Calculated properties

r2SCAN on HSE06 geometries run on C in Fd-3m, Ni on C's site, charge -1, spin 3/2, about Td symmetry, nucleus: C with 4 C at 1.50 to 1.55 Å, 2.56 Å from the atom with the most spin, mean of 12 alike (remark: in a test radical the isotropic part was over 25% off the all-electron value) finished: isotropic ¹³C hyperfine coupling a = -1.46 MHz, axial ¹³C hyperfine coupling b (A∥ = a + 2b) = 0.85 MHz
HSE06 run on 4H-SiC, B_{C}–F_{i}, 4H polytype, charge -1, spin 1/2, on the quasi-cubic site of C, about Cs symmetry, nucleus: C with 4 Si at 1.88 to 1.90 Å, 3.04 Å from the atom with the most spin, mean of 2 alike (remark: this charge is never the stable one) finished: isotropic ¹³C hyperfine coupling a = 10.5 MHz, axial ¹³C hyperfine coupling b (A∥ = a + 2b) = 2.87 MHz, net spin on the atom (in its Voronoi cell) = 0.025 electrons, net s spin on the atom (in its PAW sphere) = 0.002 electrons, net p spin on the atom (in its PAW sphere) = 0.013 electrons